Computed values

At the DFT-PBEsol level, F hopping between interstitial positions in rutile germanium dioxide [No. 136] (path: the lowest for long-range travel along one line, charge +1) (remark: not checked against measurements) shows a migration barrier of 1.50 eV.

According to HSE06 (relaxed in HSE06), interstitial H in non-crystalline In-Zn oxide of metal ratio In:Zn = 1:1 (remark: a learned potential made the glass; not checked against measurements; leaves out levels buried in the valence band; some of its traps are shallow in r2SCAN, and may ionise in a larger cell) has a standard deviation over sites of the filled Kohn-Sham defect level (charge -1, as a hydroxyl beside two trapped electrons) of 0.28 eV.

At the HSE06 on r2SCAN geometries level, an O atom (bonded to 4 In; to 4 In and 1 Zn without the defect; 2.67 Å from the defect) at an O vacancy (charge 0; the missing O was bonded to 2 In and 1 Ga; nearest metals Ga at 1.6 Å, In at 1.8 Å, In at 2.4 Å, Ga at 3.3 Å and Zn at 3.4 Å) in amorphous InGaZnO$_4$ quenched at 3 K/ps (remark: such values missed their lab check; a learned potential made the glass) shows a quadrupole coupling C_Q of ¹⁷O of -3.01 MHz.

According to rev-vdW-DF2, the reaction Ni(Me-amd)* + O* → Ni* + CH3NC(CH3)(O)NCH3* on Ni(111) (Me-amd: N,N'-dimethylacetamidinate) (remark: this method missed its lab check) has an activation barrier from the separately adsorbed reactants of 1.98 eV.

At the r2SCAN+rVV10 on rescaled r2SCAN geometries level, O at a vacancy trap on the Ir sublattice of iridium monosilicide (IrSi) [No. 62] (O coordinated by 2 Si and 1 Ir) (remark: not checked against measurements) shows a binding energy of interstitial O to the vacancy (positive if they attract, without zero-point energy) of 2.41 eV and a binding energy of interstitial O to the vacancy (positive if they attract, with zero-point energy from r2SCAN) of 2.42 eV.

At the r2SCAN+rVV10 level, PH$_3$ on unpassivated, bare Rh(111) (coverage 1.01 per nm², reacted: split into PH (on Rh) and 2 × H (on Rh), 2 P-H bonds opened) (remark: this method missed its lab check; other products may be lower) shows a reactive adsorption energy from the gas (negative if exothermic) of -3.64 eV.

According to r2SCAN+rVV10, a single boron atom on a perfect, unsupported hexagonal SiO$_2$ double layer (landing-site geometry) has a net spin moment of 1 μB.

According to ωB97M-V//ωB97X-D3(BJ) (ωB97X-V for some structures), the gas-phase oxidative addition Ru(PhEt) + SiH2Cl2 → RuH(SiHCl2)(PhEt) (PhEt: ethylbenzene) (remark: this method missed its lab check on transition metals' reaction enthalpies) has a reaction enthalpy at 298 K of -249.5 kJ/mol, a Gibbs energy of reaction at 100 °C and 1 bar of -176.3 kJ/mol, a Gibbs energy of reaction at 200 °C and 1 bar of -156.1 kJ/mol, a Gibbs energy of reaction at 300 °C and 1 bar of -136.1 kJ/mol and a Gibbs energy of reaction at 400 °C and 1 bar of -116.1 kJ/mol.

At the hybrid DFT (HSE06) level, Zr substituting for Sc in ordered Sc$_{0.125}$Al$_{0.875}$N [No. 8] (alloy with ordered site occupancies) (remark: this method missed its lab check on levels) shows a zero phonon line (hole capture at charge 0) of 4.80 eV, a relaxation energy (hole capture at charge 0) of 0.81 eV, a mean phonon energy (hole capture at charge 0) of 79 meV, a lower bound on the Huang Rhys factor (hole capture at charge 0) of 10.2, a classical barrier to nonradiative capture (hole capture at charge 0) of 4.94 eV and an emission peak if radiative (hole capture at charge 0) of 4.00 eV.

At the G0W0@r2SCAN + r2SCAN relaxation energies level, interstitial Ru in rhombohedral YOF [R-3m] (remark: a lower state may be missing; less sure for a partly filled d or f shell; the host's gap may be too narrow; not converged with the cell's size; not checked against measurements) shows a transition level above valence band (+2/+1) of 4.26 eV.

According to DFT (r2SCAN), an O atom (bonded to 3 Ga; 2.58 Å from the defect) at an O vacancy holding one H (charge -1; as H on metal; the missing O was bonded to 3 Ga; nearest metals Ga at 1.8 Å, Ga at 1.9 Å, Ga at 2.2 Å, Ga at 3.3 Å and Ga at 3.9 Å) in amorphous ternary oxide containing indium and gallium in a mole ratio of 1 to 5 (remark: such values missed their lab check; a learned potential made the glass; metals trap two of the electrons, and in HSE06 such forms are almost never as stable as charge +1) has a quadrupole coupling C_Q of ¹⁷O of 6.29 MHz and a field-gradient asymmetry η of 0.34.

At the rev-vdW-DF2 level, the band of the bend of CH bonded to two C (mixed with the C-C stretch of CH bonded to two C; bend of OH bonded to two Al and Hf; the 2nd highest in wavenumber of 7 such; one mode per cell) at the reacting site after the step O-H* + Hf(MeCp)2Me(OMe) → O-Hf(MeCp)2(OMe)* + CH4 on OH-terminated α-Al$_2$O$_3$(0001) with 15.3 bridging OH nm⁻² (cell area 1.4 nm²) (remark: not checked against measurements; the product may have lower forms) shows an infrared intensity (per cell, field normal to the surface) of 17 km/mol.

At the HISS level, a near-interfacial O_i defect in a heterostructure of a-Al$_2$O$_3$ on bixbyite In$_2$O$_3$(001) (1.9 Å into the amorphous Al2O3 from interface 2, bonded to 2 Al + 1 In at charge +2, bonded to 4 Al at charge -2, Fermi level at the VBM of bixbyite In2O3, against O2 molecules) (remark: one site in one model; the defect moves or rebonds away from this site; not checked against measurements) shows a formation energy (charge 0) of 1.25 eV.

At the ωB97M-V//ωB97X-D3(BJ) level, the gas-phase dissociation In(CF3)⁺ → In⁺ + CF3 (remark: not checked against measurements) shows a dissociation energy at 0 K of 0.16 eV.

According to scalar-relativistic r2SCAN, an isolated pair of neutral Kr and Hf atoms (lowest electronic state found) has a highest occupied orbital energy (2.4 Å apart) of -3.05 eV, a highest occupied orbital energy (2.6 Å apart) of -3.38 eV, a highest occupied orbital energy (2.8 Å apart) of -3.46 eV, a highest occupied orbital energy (3 Å apart) of -3.52 eV, a highest occupied orbital energy (3.25 Å apart) of -3.57 eV and a highest occupied orbital energy (3.5 Å apart) of -3.61 eV.

According to r2SCAN-D4//PBE0-D3(BJ), the gas-phase reaction AlMe2(OEt) → AlMe2(OH) + C2H4 (remark: not checked against measurements) has an activation enthalpy at 298 K (one step) of 251.4 kJ/mol.